DFT results

MoV2Se (space group P4/nmm, tetragonal), (001) surface plane | r²SCAN | E_vac − EF 4.19 eV
PtFe3 (space group Fm-3m, cubic), (211) surface plane | r²SCAN | E_vac − EF 4.39 eV
V3W (space group Pm-3n), (100) surface | r²SCAN | E_vac − EF 4.30 eV
Mg5ZnGa2 (space group I4/mcm), (101) surface | r²SCAN | E_vac − EF 3.73 eV
ZrLiSe2 (space group Fd-3m, cubic), (100) surface plane | r²SCAN | E_vac − EF 3.51 eV
Mo4TaTiSc4C10 (space group P-3m1, trigonal), (10-16) surface plane, alternative slab cut | r²SCAN | E_vac − EF 4.11 eV
Al2ScLi (space group P4/mmm, tetragonal), (111) surface plane | r2SCAN+rVV10 | E_vac − EF 3.77 eV
PrB2C2 (space group P4/mbm), (001) surface | r²SCAN | E_vac − EF 2.58 eV